Computed values

GaAuV (space group C2/m) | DFT (r2SCAN) | field gradient Vzz (Ga) -5.81 ×10²¹ V/m² | field gradient's asymmetry (Ga) 0.13 | quadrupole coupling size (Ga) 24.0 MHz | highest NQR line (Ga) 12.0 MHz
MoCs₂Se₄ (space group Pnma) | hybrid DFT (HSE06) | calculated least direct gap 1.85 eV | calculated band gap with spin-orbit coupling 1.82 eV